Crystal  Symmetry  Case  Functional  Remark  Result
cluster of 4 Ag atoms on Mo(110) precovered with 0.5 ML of O at threefold sites in a (2×1) pattern  -  lowest flat-lying form  r2SCAN+rVV10  -  shortest Ag-Ag bond length in the cluster 2.57 Å; shortest bond length to surface O 2.29 Å; net atomic charge summed over the cluster, Bader method 0.34 e; Hirshfeld net spin population N↑ − N↓ of the cluster 0.0 μ_B; metal–support adhesion energy of the whole cluster, with the free cluster held in its adsorbed shape (positive if bound) 5.06 eV
O2Ti  I4_1/amd, #141  anatase structure, in shear on (001) along [010], other stresses relaxed  r2SCAN meta-GGA  -  stiffness of the softest long-wavelength acoustic mode at a shear strain of 14% 16.2 GPa; stiffness of the softest long-wavelength acoustic mode at a shear strain of 17.5% 16.0 GPa
glassy Ga2O3  -  Ga atom (neighbours O at 1.81, 1.85 and 1.88 Å; H at 1.56 Å; nearest metal Ga at 3.08 Å; 1.56 Å from the defect) at an O vacancy holding one H (charge 0; as H on metal; the missing O was bonded to 3 Ga; nearest metals Ga at 1.9 Å, Ga at 2.1 Å, Ga at 2.3 Å, Ga at 3.1 Å and Ga at 3.1 Å)  r2SCAN meta-GGA  a learned potential made the glass; this form is never the stable one in HSE06  local s spin magnetization inside the PAW sphere 0.020 electrons; p-electron spin moment of the atom within its PAW sphere 0.018 electrons; nd↑ − nd↓ in the atom's PAW sphere 0.001 electrons
reconstructed m-HfO2(001) with S_O substitutions at 8.5 nm⁻², introduced after reconstruction of the bare surface  -  recoil ejection of Hf from the surface, kick along the outward normal to the Hf atom, which has 2 Hf-O and 4 Hf-S bonds to the surface and lies 1.38 Å below the highest atom, 1.06 nm² cell at 0 K  PBEsol on r2SCAN geometries  not checked against measurements  ΔE for removal of neutral Hf to infinity (all atoms frozen) 18.08 eV
C on O's site with added H near the interface of amorphous Al2O3 on amorphous InGaZnO4  -  6.9 Å into the amorphous InGaZnO4 from interface 1  HISS  one site in one model; includes a wider rearrangement of the stack; an unsure charge correction; the passivant doesn't stay bonded at the defect; its depth differs with its charge; not checked against measurements  E_reaction (passivation, H2 reservoir) at EF = E_midgap of amorphous InGaZnO4, negative for exothermic -2.01 eV
bare α-Al2O3(0001)  -  reaction AlCl3(DME)* + 3 H* (on O) → Al vacancy holding 3 H + AlCl3(DME)(g) (DME = 1,2-dimethoxyethane) at a top Al atom (originally bonded to 3 O), 1.37 nm² cell  RPBE//r2SCAN+rVV10  not checked against measurements; a state may be metastable  E_des of the etch product 1.40 eV
diamond cubic Si  Fd-3m, #227  lithium interstitial next to a substitutional zinc impurity (Li_i–Zn_Si), charge 0, spin 1/2, about C1 symmetry  DD-PBE0 on HSE06 geometries  probably depends on the cell's size  total spin population on the Li atoms 0.01 electrons; total spin population on the Si atoms 0.92 electrons; total spin population on the Zn atoms 0.07 electrons
Al3V  I4/mmm, #139  D022 structure, in shear on (010) along [100], other stresses relaxed  r2SCAN meta-GGA  not checked against measurements  shear strain (engineering) at peak stress 24.5 %
V_Si near the SiO2/4H-SiC(11-20) interface  -  0.7 Å into the 4H-SiC from interface 1, at a site bonded to 3 C + 1 O  HISS  one site in one model; the defect moves or rebonds away from this site; includes a wider rearrangement of the stack; the same calculation in HSE06 missed its lab check  (+2/+1) charge transition level above the VBM of 4H-SiC 1.61 eV
amorphous In-Ga-Zn-O (In:Ga:Zn = 10:1:1)  -  O atom (bonded to 3 In; 3.84 Å from the defect) at an O vacancy holding one H (charge -1; as H on metal; the missing O was bonded to 3 In; nearest metals In at 1.8 Å, In at 2.2 Å, In at 2.2 Å, In at 2.9 Å and In at 3.6 Å)  r2SCAN meta-GGA  such values missed their lab check; a learned potential made the glass; it may ionize in a larger cell; metals trap two of the electrons, and in HSE06 such forms are almost never as stable as charge +1  ¹⁷O QCC (C_Q) 5.67 MHz; electric field gradient asymmetry parameter 0.40
(-111)-oriented monoclinic ZrO2 after surface hydroxylation (4.5 × 10¹⁴ OH/cm² in bridging sites)  -  C atom (bonded to 3 H and Pt; one of 3 alike) of intact adsorbed Pt(MeCp)Me3, coverage 0.75 per nm²  HSE06 ΔSCF on r2SCAN+rVV10 geometries  not checked against measurements  core-level C 1s binding-energy shift (relative to C bonded to 3 H and Pt in gaseous Pt(MeCp)Me3) -0.57 eV
clean 4H-SiC (11-20)  -  surface Si atom (bonded to 3 C, and to O of the adsorbate; 0.1 Å below the adsorbate-free surface's top heavy atom) beside intact adsorbed MeOH, coverage 0.93 per nm²  r2SCAN on r2SCAN+rVV10 geometries  at best metastable, as a reacted form is lower  ground-state Bader charge of Si 2.84 e; Bader charge on Si in the core-hole state, including the charge of the hole 2.11 e
R3m-structured InGaZnO4 with 7.7×10²⁰ Sc atoms per cubic centimeter in place of 6.25% of its Zn atoms  -  crystal with Ga and Zn in separate layers, periodic array of neutral dopants, at the undoped r2SCAN lattice, no spin-orbit coupling  TASK on r2SCAN geometries  the same calculation in HSE06 missed its lab check  m_opt,∥c (undoped host, RBA, matched electron concentration) 0.414 mₑ; optical effective mass perpendicular to the c axis (undoped host, rigid bands, same electron concentration) 0.396 mₑ
diffusion of the pair of substitutional Mo and a vacancy on Al sites along the coincidence interface of Al3Sc(111) with O-terminated α-quartz SiO2(0001)  -  matched at 3:4 surface cells, rotated by 30°, SiO2 strained by 1.7% and 1.7%  DFT (PBEsol)  the same calculation in r2SCAN missed its lab check; an idealized interface; a lower structure may exist  diffusion barrier along [10-1] 3.02 eV; diffusion barrier along [-12-1] 3.02 eV; lowest-direction migration energy relative to bulk 1.06 eV; migration barrier in the easiest direction minus the bulk's, plus the segregation energy -0.95 eV
Sn-doped antipolar orthorhombic Pbca ZrO2 with 6.25% of the cation sites occupied by Sn  -  clamped to the polar phase's (111) plane at -2% biaxial strain, in its own lowest orientation, one quasi-random Zr30Sn2O64 cell  HSE06 on r2SCAN+rVV10 geometries  not checked against measurements  total energy difference with respect to the Pca2_1 ferroelectric film -16.0 meV per formula unit
gaseous Mg(OH)(OtBu)  -  name: (tert-butoxo)(hydroxo)magnesium  G0W0@ωB97X-D3(BJ)//ωB97X-D3(BJ)  not checked against measurements  BE of occupied level 8 (levels counted from the highest, degeneracies grouped) 15.7 eV; BE of occupied level 9 (levels counted from the highest, degeneracies grouped) 16.1 eV; BE of occupied level 10 (levels counted from the highest, degeneracies grouped) 18.1 eV; BE of occupied level 11 (levels counted from the highest, degeneracies grouped) 22.1 eV; BE of occupied level 12 (levels counted from the highest, degeneracies grouped) 24.3 eV; BE of occupied level 13 (levels counted from the highest, degeneracies grouped) 29.3 eV
interstitial H near the interface of orthorhombic Hf0.5Zr0.5O2(100) on amorphous SiO2  -  6.4 Å into the amorphous SiO2 from interface 1, bonded to 1 O at charge +1, bonded to 1 Si at charge -1  HSE06 hybrid DFT  one site in one model; the H stays a proton, with its electrons on the stack's own atoms  net spin polarization N↑ − N↓ in charge state 0 1 μ_B; closest-neighbor bond length of the H atom, to O, charge state 0 0.961 Å; atomic charge of H in the intrinsic atomic orbital basis, charge state 0 0.41 e; largest atomic Hirshfeld spin population, on Si, charge state 0 0.68 μ_B
amorphous In-Ga-Zn-O (In:Ga:Zn = 2:3:1)  -  Ga atom (bonded to 4 O; 3.90 Å from the defect) at an O vacancy (charge 0; the missing O was bonded to 1 In, 1 Ga and 1 Zn; nearest metals In at 1.8 Å, Ga at 2.0 Å, Zn at 2.2 Å, In at 3.3 Å and In at 3.5 Å)  LAK on r2SCAN geometries  such values missed their lab check; a learned potential made the glass; includes a lasting rearrangement of the glass  ⁷¹Ga quadrupole coupling C_Q (eQV_zz/h) 19.9 MHz
the sixth transition state in the aqueous cleavage of the Si-N bond of Si(NH2)2(OH)-NHSiH3 (a cluster model of silicon nitride) by HF  -  6 further explicit waters, etchant at 1 mol/L, associative path; at this point: H transfer  B3LYP-D4/C-PCM  -  Si–N_LG distance (LG: leaving group) 1.994 Å; modulus of the imaginary frequency ωi 753 cm-1
wurtzite AlN  P6_3mc, #186  substitutional titanium impurity at the aluminum site (TiAl), net spin 0 μB at charge +1 and 1 μB at charge 0  HSE06 hybrid DFT  -  offset ΔQ of the potential energy curve minima for charge states +1 and 0 1.02 amu^½ Å; largest shift in atomic position between the relaxed +1 and 0 charge states 0.10 Å
aqueous cleavage of the Si-B bond of SiF3-BH3⁻ (a cluster model of boron-doped silicon) by HF  -  3 further explicit waters, etchant at 1 mol/L, associative path  r2SCAN-D4/SMD//B3LYP-D4  this method missed its lab check  overall free-energy barrier ΔG‡ (25 °C, largest climb from the reactants or any earlier minimum) 108.9 kJ/mol; log10(k_Eyring/s⁻¹) per bond at 25 °C with 1 mol/L etchant -6.3
Ga(OH)2(H2O)-PH2 + H2O2 reaction in water (Ga–P bond oxidation, cluster model of GaP)  -  no further explicit waters, etchant at 1 mol/L, multistep oxidation  r2SCAN-D4/SMD//B3LYP-D4  this method missed its lab check; includes the metal's uptake of water; the metal may hold too few waters  relative Gibbs energy of the pre-reactive complex (25 °C, separated reactants as zero) 0.5 kJ/mol; Gibbs energy of the first transition state relative to the separated reactants (Ga-O forms, Ga-O breaks and H transfer, 25 °C) 48.6 kJ/mol; Gibbs free energy of the first intermediate (bond intact, new non-water ligand on the metal) relative to the separated reactants at 25 °C 1.3 kJ/mol; Gibbs free energy of TS2 (3 H transfers) relative to the separated reactants at 25 °C 66.6 kJ/mol; ΔG(IM2) relative to isolated reactants (bond unbroken, new metal-bound group other than H₂O, T = 25 °C) 14.4 kJ/mol; TS3 ΔG relative to infinitely separated reactants, P-O bond formation, Ga-P bond cleavage, O-O bond cleavage and H transfer, 25 °C 40.2 kJ/mol
reaction Rh(cyclo[CH2CH2CHCHCH2CHCHCH])(EtCp)* → Rh(EtCp)* + cyclo[CH2CH2CHCHCH2CHCHCH]* on Rh(100)  -  -  harmonic transition-state theory on r2SCAN+rVV10//rev-vdW-DF2  the same calculation in rev-vdW-DF2 missed its lab check on barriers; a bond is so stretched that an adsorbate may be little more than its pieces; close to its periodic image, so may depend on the cell's size; the barrier may be far too high, as the path may not begin at the reactant's lowest pose; the path may not begin at the reactant's pose; DFT didn't follow the whole path; the saddle is mainly another motion than the bond's breaking  base-10 logarithm of the forward reaction rate constant in s⁻¹ at 200 °C 6.1; base-10 logarithm of the forward reaction rate constant in s⁻¹ at 300 °C 7.1; base-10 logarithm of the forward reaction rate constant in s⁻¹ at 400 °C 7.8
AlH(CH3)2* dissociation to Al(CH3)2* and H* on the Al/Sc-terminated Al3Sc(111) surface at a preadsorbed Br coverage of 8.6 nm⁻²  -  1.16 nm² cell  harmonic transition-state theory on rev-vdW-DF2  this method missed its lab check on clean surfaces' barriers; the layer rearranges into a higher form than its reference, and a lower one may exist; an adsorbed state may be short-lived; the saddle has no imaginary mode on a rigid slab  base-10 logarithm of the per-site reverse rate constant in s⁻¹ at 300 °C and unit coverages 7.3
interstitial nitrogen in the subsurface region of stepped Ir(211)  -  the most weakly bound atom of an adsorbed layer of 5.5 N atoms/nm² (4 per cell), with the others left on the surface, most stable site up to 2.15 Å deep  rev-vdW-DF2  -  frequency ν of the softest of the three localized N modes with the host held fixed 513 cm-1; frequency ν of the second stiffest of the three localized N modes with the host held fixed 562 cm-1; frozen-host frequency of the hardest of the three vibrational modes of the nitrogen atom 751 cm-1
oxygen vacancy with incorporated sulfur near the interface between amorphous La2O3 and the amorphous SiO2 beneath it  -  0.5 Å into the amorphous La2O3 from interface 1  r2SCAN meta-GGA  one site in one model; shallow levels aren't counted; includes a wider rearrangement of the stack; its depth differs with its charge  most stable defect charge state with the Fermi energy at the amorphous La2O3 valence-band edge 2 e; stable defect charge for the Fermi level at the bottom of the conduction band of amorphous La2O3 -2 e
InGaZnO4 (amorphous, quench rate = 3 K/ps)  -  Ga atom (neighbours O at 1.82, 1.84, 1.88 and 1.89 Å; nearest metal Zn at 3.11 Å; 2.24 Å from the defect) at interstitial H (charge +1; as a hydroxyl; nearest metals Ga at 2.2 Å, Zn at 2.4 Å, Zn at 2.4 Å, Zn at 2.5 Å and In at 2.7 Å)  HSE06 ΔSCF on r2SCAN geometries  not checked against measurements; a learned potential made the glass; without the cell's charged background, about 0.2 eV higher per unit of positive charge  EB(Ga 2p) − ⟨EB(Ga 2p, defect-free film)⟩ 0.29 eV
gas-phase protolysis Sc(acac)3 + CH3OH → Sc(CH3O)(acac)2 + Hacac  -  Hacac: acetylacetone (enol), acac: acetylacetonate  collision-limit rate theory on PW6B95-D3(BJ)//ωB97X-D3(BJ)  the same calculation in ωB97M-V missed its lab check on rates; no saddle was found, and the real rate may be far lower  base-10 logarithm of an upper limit to the limiting high-pressure rate constant k∞ in cm³ molecule⁻¹ s⁻¹ at 100 °C -17.7; base-10 logarithm of an upper limit to the limiting high-pressure rate constant k∞ in cm³ molecule⁻¹ s⁻¹ at 200 °C -15.6; base-10 logarithm of an upper limit to the limiting high-pressure rate constant k∞ in cm³ molecule⁻¹ s⁻¹ at 300 °C -14.3; base-10 logarithm of an upper limit to the limiting high-pressure rate constant k∞ in cm³ molecule⁻¹ s⁻¹ at 400 °C -13.3
near-interface In vacancy at Al2O3 on In-terminated InP(001)  -  6.5 Å into the InP from interface 1, the upper cation-terminated (001) face of InP against Al2O3, at a site bonded to 4 P  r2SCAN meta-GGA  one site in one model; the defect moves or rebonds away from this site; the same calculation in HSE06 missed its lab check  effective correlation energy U for defect charge q = -1 -0.43 eV; effective correlation energy U for defect charge q = -2 0.14 eV
gaseous AuI2  -  name: gold diiodide  binary-encounter-Bethe (BEB) theory on Hartree-Fock orbitals with an ωB97M-V threshold  not checked against measurements  Maxwellian-averaged ionization rate coefficient at an electron temperature of 2 eV 7.5e-16 m³/s
monoclinic (P21/c) Hf0.5Zr0.5O2 with Si on 3.12% of the cation sites and Ce on 3.12% of the cation sites  -  stress-free, one quasi-random Hf15Zr15SiCeO64 cell  r2SCAN meta-GGA  not checked against measurements  direction-averaged optical permittivity 4.70
cubic GaSb  -  substitutional selenium impurity at the antimony site (SeSb)  HSE06 hybrid DFT  a further charge may be stable; this method missed its lab check  highest stable charge q 1 e; minimum stable charge state 0.00 e